[DFT-r2SCAN] La2CoGa [P21/m]: Co-site V_zz = -5.78 ×10²¹ V/m², Co quadrupolar asymmetry parameter η_Q = 0.33, absolute value of eQV_zz/h at the cobalt nucleus = 58.7 MHz, highest nuclear quadrupole resonance frequency of cobalt = 12.4 MHz, Ga-site V_zz = 4.34 ×10²¹ V/m², Ga quadrupolar asymmetry parameter η_Q = 0.61
[DFT-r2SCAN] MgAg8Sn2 [Immm]: Mg-site V_zz = 0.52 ×10²¹ V/m², Mg quadrupolar asymmetry parameter η_Q = 0.70, absolute value of eQV_zz/h at the magnesium nucleus = 2.50 MHz, highest nuclear quadrupole resonance frequency of magnesium = 0.695 MHz, Sn-site V_zz = -5.63 ×10²¹ V/m², Sn quadrupolar asymmetry parameter η_Q = 0.31